DFT results

Formula; Symmetry; Case; experiment; Functional; Remark; Result
Al2RhTa(110) surface; P4/mmm, #123; d_slab = 16.5 Å; -; r²SCAN+SOC; -; surface energy 2.18 J m⁻²
Zr4TiHfN2; C2/m, #12; -; -; DFT (PBEsol); -; mean atomic volume 17.0 Å³/atom
GaPtU; P-62m, #189; -; band gap = 0 eV (ZrNiAl type, a metal, no gap); hybrid DFT (HSE06); -; calculated band gap Eg 0.00 eV
MnFeCo2Ni4; P4/mmm; Ag substituting for Co (next to 4 Mn and 8 Ni), 1 in 8; -; AM05; -; "density of states within about 0.4 eV of the Fermi energy 1.035 states/eV per atom; spin polarization P close to the Fermi level -28.13 %; total magnetic moment per cell 44.46 Bohr magnetons; max. atomic spin moment ms 3.180 Bohr magnetons"
Cu4Ba3Sb4; P-1, #2; Au-on-Cu substitution (3-fold site), substitution level 1/12; -; hybrid DFT (HSE06); doubtful; density of states within about 0.4 eV of the Fermi energy 0.132 states/eV per atom
coesite (silica); -; Bi-on-Si substitution (site 2 of 2), substitution level 1/8; -; DFT (PBEsol); -; ΔE_sub 7.26 eV
PtScY(10-10) surface; P-62m, #189; d_slab = 18.3 Å; -; DFT (PBEsol); -; surface energy 1.35 J m⁻²
Rh3YB2; P6/mmm, #191; S-on-B substitution, substitution level 1/12; -; HSE12s; -; density of states within about 0.4 eV of the Fermi energy 0.269 states/eV per atom